Computed values

[G0W0@ωB97X-D3(BJ)//ωB97X-D3(BJ)] gaseous Ru(tBu-dad), name: (1,4-di-tert-butyl-1,4-diazabutadiene)ruthenium (remark: not checked against measurements; a ground state's spin is unsure): BE of occupied level 31 (levels counted from the highest, degeneracies grouped) = 22.3 eV, BE of occupied level 32 (levels counted from the highest, degeneracies grouped) = 23.9 eV, BE of occupied level 33 (levels counted from the highest, degeneracies grouped) = 25.0 eV, BE of occupied level 34 (levels counted from the highest, degeneracies grouped) = 27.0 eV, BE of occupied level 35 (levels counted from the highest, degeneracies grouped) = 27.5 eV, BE of occupied level 36 (levels counted from the highest, degeneracies grouped) = 27.7 eV